Relaxed structures from a DFT study of these cases:
- an O vacancy with added H near the interface of amorphous HfO2 on amorphous SiO2
- an O vacancy near the interface of amorphous HfO2 on amorphous SiO2

They can include metastable forms and reference structures, such as a clean host or a free molecule. Learned potentials proposed many of the starting structures, and made any amorphous part.

A periodic cell (HHf40O149Si35, charge -2, net moment 1 μB), relaxed in r2SCAN:
225
Lattice="11 0 0 0 11 0 0 0 24.3671" pbc="T T T"
O 6.998 3.696 0.055
Si 7.946 2.373 0.177
Hf 8.055 7.339 0.173
Hf 3.322 10.81 0.153
O 1.245 3.217 0.529
O 0.757 8.757 0.532
O 6.969 1.271 0.911
Hf 4.33 7.651 0.864
O 9.281 2.802 1.033
O 1.638 0.281 1.14
Hf 10.591 4.603 1.144
O 6.257 8.002 1.214
O 9.031 8.706 1.412
Hf 10.796 10.446 1.364
O 8.742 5.804 1.468
Hf 7.244 10.089 1.491
O 3.943 0.94 1.828
O 3.433 9.298 1.853
O 8.962 0.157 1.952
Hf 2.138 2.058 2.101
O 0.676 5.847 2.253
O 3.482 6.734 2.43
O 4.176 3.429 2.513
O 0.125 1.319 2.729
Hf 5.632 1.99 2.679
O 5.821 10.814 2.898
O 7.38 3.02 2.963
O 0.226 9.169 2.967
Hf 9.243 1.888 3.105
O 9.842 4.109 3.204
Hf 1.667 7.657 3.19
Hf 7.933 4.979 3.26
O 7.559 9.177 3.323
O 1.454 3.393 3.423
Hf 9.364 8.323 3.431
Hf 3.736 10.468 3.479
O 6.031 5.545 3.627
Hf 4.072 5.13 3.664
O 2.483 0.967 3.908
Hf 0.43 4.998 4.315
O 8.411 6.7 4.311
O 8.214 0.614 4.368
O 10.979 7.134 4.384
O 2.787 8.766 4.431
O 2.241 5.994 4.526
O 5.329 1.694 4.599
Hf 6.691 10.144 4.874
Hf 1.193 1.993 5.115
O 10.072 2.318 5.129
O 4.699 10.186 5.188
O 3.929 3.905 5.283
O 9.352 9.122 5.323
O 7.725 4.464 5.42
O 6.196 8.192 5.442
O 4.528 6.312 5.562
O 0.351 0.173 5.749
O 1.35 3.937 5.799
Hf 6.602 6.248 5.761
O 10.231 5.33 5.997
Hf 9.259 0.315 6.1
Hf 4.167 8.391 6.122
Hf 9.924 7.334 6.23
Hf 4.481 2.231 6.358
O 2.488 1.67 6.639
Hf 9.185 3.616 6.582
Hf 2.827 5.184 6.578
O 7.386 10.634 6.692
O 8.422 1.852 7.121
O 8.133 6.867 7.057
O 0.529 8.116 7.136
O 2.846 9.768 7.322
O 5.037 0.555 7.426
O 3.212 7.061 7.43
Hf 0.887 10.16 7.355
O 5.965 2.947 7.534
O 9.872 10.41 7.837
O 0.04 3.091 7.85
O 3.493 3.754 7.921
O 5.155 8.768 7.858
O 1.309 5.564 7.96
O 5.941 5.819 8
Hf 6.844 1.077 8.244
O 8.821 4.292 8.446
Hf 1.89 2.347 8.664
O 0.984 0.524 8.828
Hf 1.734 7.452 8.777
Hf 4.141 10.394 8.882
Hf 7.869 6.102 8.962
Hf 10.889 4.638 9.134
Hf 5.203 4.037 9.232
O 9.863 6.577 9.201
Hf 4.95 7.416 9.336
O 3.626 1.354 9.355
O 3.252 8.537 9.625
O 0.503 8.98 9.605
O 6.194 10.489 9.552
O 8.546 1.203 9.663
O 6.969 7.658 9.808
O 6.158 2.297 9.942
O 3.899 5.82 9.881
Hf 10.172 10.923 9.866
O 6.941 4.722 10.198
O 1.149 6.307 10.426
H 1.922 2.087 10.514
Hf 8.072 2.993 10.602
O 9.132 9.326 10.708
O 9.96 3.771 10.833
Hf 10.464 7.69 10.865
O 4.038 3.694 10.992
Hf 7.113 9.405 10.974
O 3.926 10.634 11.174
O 5.128 8.395 11.312
O 10.797 0.938 11.371
Hf 3.961 1.718 11.392
Hf 2.613 5.181 11.455
Hf 0.601 2.755 11.608
O 8.945 6.656 11.781
Si 4.175 9.404 12.192
O 7.308 10.935 12.171
O 7.775 2.515 12.441
O 2.38 1.706 12.627
O 0.442 7.67 12.557
O 5.343 1.605 12.797
O 1.111 4.384 12.865
Si 6.907 1.26 12.997
O 7.291 8.222 12.955
O 2.817 9.02 12.987
O 3.462 6.055 13.079
Si 8.4 7.015 13.237
O 5.205 9.772 13.428
O 0.344 2.401 13.933
Si 1.622 1.416 14.032
O 7.681 5.81 14.039
Si 0.11 7.333 14.097
Si 6.204 8.711 14.114
O 1.24 10.855 14.124
O 9.508 7.664 14.226
O 9.568 4.067 14.392
Si 0.237 4.202 14.381
Si 4.316 6.136 14.425
Si 2.044 9.471 14.355
O 5.401 7.369 14.461
O 7.311 0.997 14.558
O 5.002 4.669 14.647
O 0.376 5.865 14.629
O 1.013 8.387 14.935
Si 8.352 4.803 15.135
O 2.683 1.808 15.161
O 7.109 9.434 15.247
O 3.152 9.705 15.513
Si 7.651 10.925 15.69
O 7.172 3.856 15.768
O 3.547 6.425 15.85
O 0.677 3.862 15.959
Si 5.562 3.914 15.971
O 9.215 0 16.162
O 4.939 2.438 16.233
O 8.912 5.675 16.392
Si 3.434 1.956 16.567
O 0.379 1.376 16.93
O 6.854 0.275 17.053
Si 3.388 9.997 17.069
Si 0.939 2.915 17.211
O 4.99 4.731 17.27
Si 4.307 6.206 17.268
O 3.341 0.57 17.376
Si 10.017 0.632 17.429
O 2.542 2.954 17.478
O 5.604 7.149 17.476
O 4.883 9.598 17.457
Si 9.011 5.735 17.987
O 2.421 9.116 18.012
Si 6.172 10.281 18.103
O 9.161 1.761 18.238
O 3.261 6.577 18.446
O 10.377 6.454 18.47
O 7.093 9.019 18.526
O 0.225 3.355 18.608
O 8.791 4.279 18.631
O 10.314 10.495 18.551
O 7.862 6.587 18.672
Si 6.579 7.495 18.707
Si 9.702 3.046 19.072
Si 2.656 7.94 19.105
O 5.875 0.13 19.439
O 1.266 7.612 19.787
Si 10.73 7.186 19.867
O 5.895 7.199 20.141
Si 9.839 10.147 20.067
O 9.879 8.536 20.188
O 3.656 8.483 20.277
O 8.347 10.685 20.382
Si 6.93 0.418 20.623
O 7.117 2.009 20.745
O 9.575 2.832 20.68
O 10.507 6.137 21.089
Si 4.696 7.584 21.147
O 10.815 10.889 21.135
Si 8.241 2.796 21.602
O 3.88 6.285 21.657
O 7.699 4.274 21.946
O 6.257 10.884 21.982
O 5.38 8.429 22.363
O 0.925 1.873 22.55
Si 0.364 0.331 22.594
O 1.024 7.498 22.626
O 2.543 4.125 22.738
O 5.144 4.25 22.669
Si 10.663 6.559 22.656
Si 3.815 5.165 22.851
O 1.665 10.283 22.875
O 8.436 2.011 23.019
Si 6.14 9.696 23.041
Si 6.642 4.634 23.135
O 9.408 7.417 23.132
Si 1.967 2.771 23.445
O 6.781 6.161 23.546
Si 1.554 8.71 23.527
O 10.778 5.307 23.683
O 10.393 0.044 23.823
O 3.151 1.738 23.849
O 3.155 8.675 23.818
O 7.53 9.34 23.778
O 3.872 5.976 24.235
O 5.287 10.239 24.325

A periodic cell (HHf40O149Si35, charge -3), relaxed in r2SCAN:
225
Lattice="11 0 0 0 11 0 0 0 24.3671" pbc="T T T"
O 7.003 3.705 0.055
Hf 3.331 10.819 0.135
Si 7.94 2.373 0.18
Hf 8.076 7.328 0.183
O 1.271 3.185 0.511
O 0.723 8.742 0.475
O 6.949 1.277 0.901
Hf 4.342 7.669 0.855
O 9.28 2.798 1.024
O 1.623 0.244 1.068
Hf 10.594 4.598 1.143
O 6.276 7.989 1.216
Hf 10.768 10.418 1.318
O 9.049 8.707 1.406
O 8.769 5.797 1.466
Hf 7.238 10.078 1.496
O 3.911 0.959 1.819
O 8.944 0.155 1.925
O 3.428 9.296 1.855
Hf 2.055 1.992 2.107
O 0.701 5.825 2.236
O 3.516 6.742 2.417
O 4.268 3.485 2.51
O 0.107 1.271 2.643
Hf 5.633 2.003 2.665
O 0.253 9.162 2.931
O 5.816 10.8 2.877
O 7.396 3.011 2.969
Hf 9.247 1.878 3.105
O 9.865 4.095 3.195
Hf 1.706 7.657 3.189
Hf 7.96 4.972 3.297
O 7.582 9.174 3.325
O 1.44 3.345 3.426
Hf 9.398 8.324 3.433
Hf 3.747 10.466 3.485
O 6.077 5.586 3.646
Hf 4.124 5.151 3.674
O 2.45 0.928 3.909
Hf 0.466 4.989 4.303
O 8.463 6.707 4.311
O 8.24 0.601 4.362
O 0.021 7.133 4.37
O 2.806 8.765 4.433
O 2.276 5.986 4.498
O 5.32 1.674 4.576
Hf 6.705 10.144 4.872
O 10.11 2.288 5.101
Hf 1.23 1.986 5.169
O 4.716 10.184 5.187
O 3.96 3.909 5.268
O 9.412 9.119 5.314
O 7.768 4.473 5.411
O 6.226 8.196 5.456
O 4.56 6.315 5.583
O 0.397 0.157 5.777
O 1.39 3.949 5.788
Hf 6.632 6.256 5.791
O 10.266 5.322 5.973
Hf 9.304 0.28 6.099
Hf 9.964 7.318 6.227
Hf 4.188 8.4 6.151
Hf 4.516 2.245 6.359
Hf 9.238 3.595 6.587
Hf 2.858 5.179 6.591
O 2.533 1.686 6.652
O 7.418 10.614 6.675
O 8.473 1.829 7.105
O 8.175 6.881 7.063
O 0.562 8.061 7.163
O 2.894 9.803 7.308
O 5.07 0.57 7.435
O 3.182 7.077 7.4
Hf 0.919 10.104 7.372
O 6.029 2.955 7.473
O 0.046 3.071 7.8
O 9.898 10.375 7.833
O 3.561 3.768 7.906
O 5.17 8.759 7.882
O 1.346 5.507 7.989
O 5.982 5.826 8
Hf 6.896 1.083 8.236
O 8.847 4.304 8.414
Hf 1.902 2.347 8.703
O 1.026 0.475 8.821
Hf 1.768 7.383 8.839
Hf 4.165 10.436 8.899
Hf 7.901 6.114 8.981
Hf 10.895 4.589 9.146
Hf 5.284 4.033 9.2
O 9.883 6.556 9.228
O 3.673 1.436 9.366
Hf 4.955 7.436 9.382
O 6.221 10.492 9.533
O 3.262 8.561 9.62
O 0.532 8.926 9.617
O 8.595 1.181 9.662
O 3.851 5.851 9.834
O 6.976 7.655 9.845
O 6.274 2.312 9.851
Hf 10.216 10.917 9.882
O 7.009 4.727 10.198
H 1.798 1.835 10.469
O 1.147 6.234 10.465
Hf 8.108 2.973 10.629
O 9.153 9.324 10.725
O 9.976 3.765 10.843
Hf 10.481 7.666 10.884
O 4.29 3.771 11.014
Hf 7.136 9.431 10.97
O 3.92 10.697 11.154
O 5.123 8.454 11.325
O 10.778 0.901 11.413
Hf 3.807 1.828 11.4
Hf 2.677 5.073 11.444
Hf 0.669 2.72 11.594
O 8.948 6.666 11.816
Si 4.16 9.482 12.189
O 7.224 10.966 12.167
O 7.707 2.526 12.455
O 0.45 7.684 12.577
O 2.272 1.563 12.673
O 5.242 1.654 12.798
O 1.096 4.328 12.884
Si 6.794 1.292 12.989
O 7.292 8.253 12.968
O 2.795 9.1 12.988
O 3.445 6.031 13.079
Si 8.399 7.043 13.264
O 5.178 9.809 13.449
O 0.274 2.373 14.007
Si 1.529 1.368 14.087
O 7.669 5.845 14.07
Si 0.113 7.313 14.106
Si 6.176 8.732 14.104
O 9.515 7.685 14.249
O 1.145 10.81 14.26
O 9.526 4.056 14.411
Si 0.203 4.163 14.376
Si 4.302 6.143 14.414
O 5.376 7.384 14.433
Si 2.027 9.46 14.384
O 7.209 1.013 14.554
O 0.334 5.834 14.615
O 4.998 4.685 14.655
O 1.055 8.32 14.961
Si 8.328 4.814 15.149
O 2.631 1.79 15.178
O 7.065 9.446 15.259
O 3.153 9.693 15.535
Si 7.578 10.953 15.682
O 7.15 3.869 15.792
O 3.548 6.441 15.849
O 0.644 3.871 15.978
Si 5.539 3.921 15.977
O 9.143 0.043 16.154
O 4.904 2.45 16.223
O 8.889 5.684 16.41
Si 3.406 1.955 16.564
O 0.34 1.375 16.941
O 6.775 0.289 17.05
Si 3.368 9.997 17.088
Si 0.911 2.913 17.215
O 4.959 4.73 17.281
Si 4.319 6.223 17.257
O 3.357 0.571 17.384
Si 9.967 0.642 17.419
O 5.65 7.128 17.438
O 2.514 2.94 17.49
O 4.843 9.558 17.525
Si 9.005 5.737 18
O 2.377 9.146 18.039
Si 6.144 10.276 18.111
O 9.126 1.765 18.253
O 3.294 6.627 18.442
O 10.382 6.444 18.469
O 7.103 9.03 18.495
O 10.255 10.482 18.522
O 0.206 3.347 18.622
O 8.776 4.284 18.649
O 7.878 6.603 18.71
Si 6.59 7.505 18.686
Si 9.684 3.046 19.083
Si 2.65 7.963 19.114
O 5.863 0.108 19.46
O 1.27 7.586 19.789
Si 10.73 7.175 19.868
O 5.873 7.234 20.109
Si 9.823 10.141 20.052
O 9.888 8.532 20.184
O 3.631 8.505 20.302
O 8.331 10.662 20.402
Si 6.92 0.405 20.639
O 7.109 1.996 20.746
O 9.564 2.827 20.689
O 10.499 6.127 21.087
Si 4.688 7.593 21.139
O 10.812 10.906 21.091
Si 8.229 2.789 21.607
O 3.888 6.278 21.634
O 7.689 4.27 21.939
O 6.246 10.884 22.002
O 5.385 8.42 22.36
O 0.929 1.869 22.526
Si 0.364 0.326 22.559
O 1.045 7.473 22.602
O 2.551 4.122 22.728
O 5.146 4.257 22.674
Si 10.677 6.545 22.654
Si 3.814 5.171 22.842
O 1.654 10.267 22.82
O 8.42 2.006 23.02
Si 6.148 9.68 23.048
Si 6.644 4.64 23.137
O 9.426 7.407 23.136
Si 1.986 2.752 23.422
O 6.794 6.167 23.538
Si 1.552 8.708 23.493
O 10.792 5.288 23.672
O 10.381 0.038 23.777
O 3.179 1.705 23.76
O 3.15 8.691 23.808
O 7.542 9.328 23.771
O 3.869 6.002 24.213
O 5.294 10.2 24.341

A periodic cell (HHf40O149Si35, charge -3), relaxed in r2SCAN:
225
Lattice="11 0 0 0 11 0 0 0 24.3671" pbc="T T T"
O 6.998 3.697 0.026
Si 7.944 2.375 0.169
Hf 8.045 7.328 0.197
Hf 3.321 10.823 0.182
O 1.234 3.233 0.536
O 0.764 8.78 0.566
O 6.969 1.274 0.902
Hf 4.307 7.654 0.884
O 9.27 2.805 1.032
O 1.629 0.32 1.146
Hf 10.544 4.631 1.169
O 6.234 8 1.187
O 9.024 8.72 1.406
Hf 10.797 10.479 1.397
O 8.729 5.815 1.489
Hf 7.242 10.106 1.482
O 3.951 0.949 1.837
O 3.448 9.331 1.868
O 8.954 0.164 1.971
Hf 2.157 2.099 2.106
O 0.643 5.88 2.261
O 3.444 6.753 2.441
O 4.14 3.431 2.505
Hf 5.617 2.004 2.715
O 0.111 1.34 2.76
O 5.825 10.829 2.923
O 7.365 3.021 2.983
O 0.208 9.205 2.991
Hf 9.221 1.909 3.129
O 9.826 4.112 3.204
Hf 1.645 7.688 3.219
O 7.509 9.137 3.284
O 1.442 3.43 3.403
Hf 7.908 4.978 3.384
Hf 9.341 8.343 3.437
Hf 3.744 10.495 3.509
O 5.996 5.54 3.621
Hf 4.044 5.141 3.672
O 2.466 0.981 3.899
Hf 0.399 5.024 4.315
O 8.424 6.731 4.336
O 8.169 0.609 4.356
O 10.967 7.177 4.396
O 2.79 8.794 4.447
O 2.211 6.027 4.542
O 5.249 1.722 4.614
Hf 6.706 10.088 4.875
Hf 1.143 2.007 5.083
O 10.025 2.331 5.14
O 4.719 10.191 5.218
O 3.883 3.918 5.269
O 9.232 9.147 5.322
O 7.705 4.503 5.457
O 6.195 8.165 5.496
O 4.49 6.326 5.563
O 0.28 0.194 5.707
O 1.316 3.943 5.775
Hf 6.573 6.199 5.884
O 10.179 5.353 5.953
Hf 9.205 0.384 6.095
Hf 4.178 8.399 6.146
Hf 9.877 7.344 6.231
Hf 4.408 2.268 6.393
O 2.411 1.642 6.63
Hf 2.781 5.227 6.578
O 7.298 10.703 6.705
Hf 9.322 3.65 6.778
O 8.371 1.905 7.107
O 8.13 6.851 7.12
O 0.45 8.241 7.078
O 2.75 9.698 7.408
Hf 0.821 10.264 7.355
O 4.901 0.606 7.514
O 3.325 7.049 7.526
O 5.917 2.931 7.607
O 0.031 3.143 7.818
O 1.228 5.753 7.805
O 9.802 10.476 7.825
O 3.486 3.754 7.857
O 5.128 8.841 7.874
O 5.941 5.817 7.985
Hf 6.787 1.075 8.217
O 8.679 4.212 8.586
Hf 1.823 2.403 8.683
Hf 1.709 7.581 8.651
O 0.878 0.579 8.858
Hf 7.889 6.084 9.037
Hf 4.069 10.402 8.952
O 9.868 6.578 9.211
Hf 5.106 4.081 9.277
Hf 4.92 7.426 9.318
Hf 0.122 4.651 9.383
O 3.377 1.328 9.505
H 1.917 4.188 9.458
O 0.467 9.069 9.578
O 6.15 10.52 9.568
O 8.425 1.252 9.652
O 3.247 8.559 9.683
O 6.942 7.682 9.766
Hf 10.124 0.015 9.874
O 3.969 5.798 9.928
O 5.945 2.301 10.092
O 6.82 4.75 10.258
O 1.211 6.447 10.313
Hf 7.983 3.044 10.57
O 9.109 9.359 10.675
Hf 10.462 7.74 10.798
Hf 7.094 9.408 10.947
O 3.827 3.663 10.988
O 9.809 3.853 10.953
O 3.996 10.655 11.247
O 5.149 8.384 11.315
Hf 4.16 1.734 11.417
Hf 2.492 5.184 11.428
O 10.636 0.942 11.476
Hf 0.312 2.812 11.736
O 8.899 6.687 11.682
Si 4.201 9.374 12.204
O 7.282 10.912 12.19
O 2.354 1.786 12.419
O 7.804 2.496 12.431
O 0.441 7.528 12.501
O 5.404 1.617 12.948
O 7.276 8.199 12.938
O 2.821 8.949 12.932
Si 6.975 1.246 13.039
O 1.141 4.383 12.963
O 3.435 6.054 13.077
Si 8.391 6.994 13.162
O 5.193 9.722 13.477
Si 1.742 1.447 13.893
O 0.426 2.376 13.992
O 7.721 5.757 13.961
O 1.382 10.882 14.024
Si 0.104 7.305 14.057
Si 6.217 8.665 14.125
O 9.501 7.637 14.151
Si 2.067 9.449 14.287
O 9.623 4.043 14.423
Si 0.293 4.214 14.449
Si 4.305 6.107 14.403
O 5.431 7.313 14.485
O 7.45 0.957 14.578
O 4.999 4.638 14.628
O 0.381 5.884 14.709
O 0.957 8.438 14.845
O 2.844 1.831 15
Si 8.383 4.802 15.106
O 7.154 9.386 15.243
O 3.171 9.592 15.462
O 7.203 3.86 15.74
Si 7.743 10.857 15.694
O 3.546 6.386 15.844
Si 5.593 3.895 15.942
O 0.687 3.862 16.03
O 5.021 2.401 16.222
O 9.308 10.91 16.17
O 8.899 5.717 16.358
Si 3.499 1.916 16.46
O 0.453 1.326 16.923
Si 3.428 9.939 16.997
O 6.967 0.208 17.07
O 3.343 0.519 17.241
Si 1.002 2.86 17.224
O 5.016 4.703 17.248
Si 4.293 6.159 17.263
Si 10.092 0.583 17.426
O 2.614 2.898 17.398
O 4.94 9.599 17.376
O 5.558 7.131 17.526
Si 9.025 5.728 17.953
O 2.482 9.068 17.971
Si 6.215 10.234 18.09
O 9.233 1.723 18.218
O 3.227 6.504 18.437
O 8.901 4.242 18.546
O 10.359 6.489 18.464
O 7.088 8.953 18.562
O 10.384 10.467 18.571
O 0.323 3.265 18.652
O 7.827 6.488 18.668
Si 6.567 7.43 18.739
Si 9.771 3.008 19.057
Si 2.671 7.899 19.078
O 5.89 0.102 19.408
O 1.27 7.628 19.768
Si 10.735 7.193 19.872
Si 9.861 10.146 20.078
O 5.911 7.129 20.184
O 3.689 8.446 20.231
O 9.882 8.536 20.212
O 8.362 10.689 20.341
Si 6.939 0.406 20.596
O 7.123 1.997 20.717
O 9.578 2.827 20.661
O 10.521 6.145 21.093
Si 4.698 7.565 21.155
O 10.813 10.896 21.157
Si 8.241 2.789 21.583
O 3.849 6.294 21.677
O 7.689 4.267 21.911
O 6.274 10.871 21.954
O 5.366 8.442 22.353
Si 0.36 0.339 22.619
O 0.922 1.88 22.561
O 5.141 4.261 22.65
O 1.002 7.521 22.645
O 2.538 4.13 22.745
Si 10.648 6.569 22.668
Si 3.809 5.165 22.864
O 1.66 10.291 22.892
O 8.436 2.014 23.004
Si 6.137 9.701 23.035
Si 6.644 4.638 23.112
O 9.386 7.421 23.132
Si 1.957 2.781 23.465
O 6.791 6.164 23.515
Si 1.544 8.723 23.553
O 10.761 5.316 23.689
O 10.384 0.052 23.841
O 3.147 8.677 23.835
O 7.521 9.346 23.777
O 3.148 1.754 23.865
O 3.879 5.97 24.25
O 5.282 10.269 24.302

A periodic cell (HHf40O149Si35, charge -1), relaxed in r2SCAN:
225
Lattice="11 0 0 0 11 0 0 0 24.3671" pbc="T T T"
O 7.032 3.708 0.06
Hf 8.042 7.363 0.148
Si 7.969 2.377 0.174
Hf 3.325 10.795 0.199
O 1.21 3.255 0.561
O 0.787 8.76 0.576
O 6.992 1.276 0.916
Hf 4.324 7.628 0.888
O 9.294 2.807 1.05
Hf 10.588 4.622 1.147
O 1.649 0.282 1.228
O 6.244 8.019 1.201
O 9.026 8.723 1.402
Hf 10.812 10.449 1.401
O 8.72 5.834 1.478
Hf 7.251 10.106 1.475
O 3.973 0.927 1.858
O 3.464 9.309 1.862
O 8.977 0.163 1.975
Hf 2.194 2.098 2.091
O 0.657 5.868 2.275
O 4.151 3.409 2.52
O 3.449 6.734 2.461
Hf 5.64 1.985 2.705
O 0.138 1.361 2.823
O 5.834 10.825 2.923
O 7.373 3.032 2.969
O 0.197 9.161 3.001
Hf 9.24 1.902 3.108
O 9.82 4.13 3.212
Hf 7.908 4.992 3.225
Hf 1.633 7.653 3.215
O 7.533 9.158 3.299
O 1.482 3.437 3.427
Hf 9.332 8.305 3.417
Hf 3.731 10.476 3.494
O 5.993 5.524 3.629
Hf 4.029 5.118 3.67
O 2.514 1.003 3.917
Hf 0.399 4.996 4.334
O 8.366 6.685 4.322
O 8.19 0.621 4.367
O 10.935 7.126 4.4
O 2.766 8.777 4.447
O 5.333 1.716 4.631
O 2.204 5.999 4.569
Hf 6.687 10.123 4.857
Hf 1.162 1.997 5.067
O 10.038 2.352 5.16
O 4.696 10.191 5.205
O 3.901 3.906 5.306
O 9.278 9.117 5.311
O 7.669 4.448 5.444
O 6.171 8.187 5.445
O 4.492 6.317 5.559
O 0.302 0.186 5.706
Hf 6.565 6.238 5.744
O 1.305 3.915 5.827
O 10.195 5.33 6.019
Hf 9.223 0.35 6.089
Hf 4.149 8.393 6.128
Hf 9.872 7.342 6.231
Hf 4.453 2.228 6.371
O 2.452 1.647 6.64
Hf 9.118 3.647 6.585
Hf 2.799 5.19 6.58
O 7.329 10.668 6.697
O 8.401 1.863 7.139
O 8.087 6.848 7.057
O 0.49 8.13 7.113
Hf 0.845 10.175 7.303
O 2.788 9.712 7.367
O 4.953 0.556 7.473
O 3.247 7.041 7.484
O 5.934 2.91 7.615
O 9.816 10.376 7.799
O 3.462 3.74 7.928
O 1.278 5.615 7.942
O 5.132 8.785 7.865
O 0.076 3.107 8.014
O 5.902 5.802 8.014
Hf 6.803 1.021 8.224
O 8.822 4.296 8.47
Hf 1.88 2.332 8.632
Hf 1.711 7.511 8.741
O 0.892 0.521 8.772
Hf 4.09 10.374 8.926
Hf 7.833 6.082 8.954
Hf 10.901 4.727 9.181
O 9.831 6.598 9.19
Hf 5.138 4.036 9.269
Hf 4.936 7.407 9.318
O 3.502 1.301 9.434
O 8.453 1.184 9.637
O 0.465 9.016 9.595
O 6.157 10.478 9.57
O 3.235 8.526 9.666
O 6.951 7.644 9.8
Hf 10.118 10.891 9.814
O 3.926 5.797 9.933
O 6.002 2.27 10.093
O 6.908 4.676 10.19
H 1.521 1.942 10.405
O 1.131 6.347 10.399
Hf 8.046 2.966 10.585
O 9.091 9.308 10.675
O 9.947 3.724 10.816
Hf 10.443 7.713 10.857
O 3.843 3.635 10.974
Hf 7.079 9.383 10.993
O 3.989 10.627 11.24
O 5.136 8.36 11.316
O 10.605 0.925 11.381
Hf 4.207 1.692 11.401
Hf 2.588 5.205 11.454
Hf 0.468 2.668 11.681
O 8.96 6.633 11.779
Si 4.207 9.363 12.222
O 7.333 10.912 12.181
O 7.848 2.486 12.435
O 2.45 1.758 12.482
O 0.435 7.713 12.536
O 1.141 4.393 12.802
O 5.447 1.605 12.923
Si 7.014 1.232 13.05
O 3.514 6.04 13.042
O 7.298 8.182 12.965
O 2.847 8.943 12.978
Si 8.418 6.986 13.24
O 5.241 9.727 13.454
Si 1.78 1.439 13.934
O 0.455 2.386 13.86
O 7.724 5.773 14.047
O 1.373 10.886 14.031
Si 0.122 7.365 14.08
O 9.518 7.648 14.228
Si 6.243 8.677 14.155
O 9.638 4.044 14.285
Si 0.297 4.237 14.34
Si 2.083 9.467 14.326
Si 4.344 6.103 14.416
O 5.433 7.336 14.515
O 7.476 0.957 14.584
O 5.036 4.637 14.627
O 0.437 5.89 14.571
O 0.999 8.439 14.914
O 2.82 1.861 15.066
Si 8.428 4.74 15.098
O 7.185 9.405 15.258
O 3.194 9.68 15.471
O 7.227 3.825 15.739
Si 7.799 10.871 15.713
O 3.503 6.356 15.803
O 0.731 3.866 15.894
Si 5.617 3.913 15.965
O 9.372 10.946 16.152
O 5 2.442 16.285
O 9.096 5.52 16.353
Si 3.472 1.968 16.535
O 0.45 1.41 16.919
Si 3.444 10.008 17.017
O 7.083 0.242 17.11
Si 0.979 2.955 17.179
O 5.073 4.795 17.235
O 3.26 0.577 17.315
Si 4.201 6.171 17.259
O 4.991 9.778 17.292
Si 10.102 0.651 17.43
O 2.587 2.998 17.416
O 5.307 7.297 17.599
Si 8.98 5.726 17.938
O 2.554 9.051 17.956
Si 6.241 10.316 18.105
O 9.228 1.806 18.189
O 7.662 6.524 18.289
O 3.071 6.421 18.4
O 10.25 6.557 18.486
O 0.246 3.432 18.555
O 7.017 8.991 18.619
O 10.391 10.549 18.59
O 8.794 4.325 18.708
Si 6.474 7.47 18.692
Si 9.737 3.083 19.057
Si 2.652 7.864 19.054
O 5.898 0.201 19.406
O 1.229 7.701 19.74
Si 10.7 7.248 19.871
Si 9.861 10.197 20.088
O 5.97 7.068 20.183
O 3.716 8.355 20.191
O 9.848 8.588 20.223
O 8.37 10.762 20.346
Si 6.944 0.469 20.604
O 9.618 2.826 20.665
O 7.132 2.056 20.755
O 10.521 6.178 21.084
Si 4.742 7.522 21.136
O 10.83 10.902 21.185
Si 8.286 2.815 21.598
O 3.898 6.265 21.699
O 7.752 4.295 21.958
O 6.278 10.901 21.951
O 5.385 8.45 22.316
Si 0.382 0.342 22.636
O 0.946 1.882 22.587
O 1.026 7.524 22.639
O 5.174 4.228 22.678
Si 10.667 6.584 22.654
O 2.56 4.121 22.771
Si 3.846 5.141 22.881
O 1.69 10.299 22.931
O 8.475 2.026 23.019
Si 6.134 9.716 23.008
Si 6.671 4.635 23.131
O 9.411 7.441 23.128
Si 1.955 2.795 23.494
O 6.783 6.167 23.535
Si 1.569 8.712 23.558
O 10.775 5.333 23.689
O 3.17 8.655 23.843
O 7.516 9.354 23.768
O 10.416 0.054 23.868
O 3.115 1.783 24.003
O 3.906 5.938 24.276
O 5.283 10.281 24.285
